* clean Si(001)-2×1, band of the antisymmetric Si-H stretch of SiH2 bonded to two Ge (one mode per cell) at the reacting site after the step SiH2(g) → SiH2* (at neighbouring atoms of two dimers in one row (bare Ge and bare Ge)), 2.4 nm² cell: r²SCAN+rVV10 (remark: the product may have lower forms) mean length of the stretching bonds 1.490 Å, Cartesian force constant between the bond's two atoms (along the bond) 16.4 eV/Å²
* amorphous SiO<sub>2</sub> with 4.1 × 10¹⁴ F atoms/cm², band of the antisymmetric Si-F stretch of F bonded to Si (one mode per cell), computational cell 1.5 nm² in area: PBEsol (remark: one small patch, and a learned potential made the glass) mean length of the stretching bonds 1.576 Å
* β-Si3N4(0001) with 6.0 NH2 and 6.0 NH per nm², band of the symmetric N-H stretch of hydrogen-bonded NH2 bonded to Si (one mode per cell) at the reacting site before the step N-MoCl4* + NH3 → N-MoCl3(NH2)* + HCl (earlier: MoCl5 binds at N-H and loses Cl as HCl; one surface proton had also moved), 1.5 nm² cell: PBEsol mean length of the stretching bonds 1.028 Å